{"compound": "substitutional In on an Hf site near the amorphous HfO2/amorphous InGa3Zn2O8 interface", "system": "z = 0.6 Å into a-HfO2 (z = 0 at interface 2), bonding neighbors: 6 O", "method": "HISS", "remark": "one site in one model; a metastable level in HSE06; includes a wider rearrangement of the stack; involves a charge at which the stack's own anions bond to each other; not converged with the cell's size; the same calculation in HSE06 missed its lab check", "(+1/0) charge transition level above the a-InGa3Zn2O8 VBM [eV]": 2.95}
{"compound": "substitutional N on an O site near the amorphous Al2O3/amorphous InGa3Zn2O8 interface", "system": "at a depth of 0.2 Å in amorphous InGa3Zn2O8 from interface 1, with 1 Al, 1 Ga and 1 Zn nearest neighbors", "method": "HISS", "remark": "one site in one model; a nearby site is lower; a lower state of another sort isn't counted; includes a wider rearrangement of the stack; not converged with the cell's size; the same calculation in HSE06 missed its lab check", "(+4/+3) charge transition level above the a-InGa3Zn2O8 VBM [eV]": 1.86, "(+3/+2) charge transition level above the a-InGa3Zn2O8 VBM [eV]": 2.27}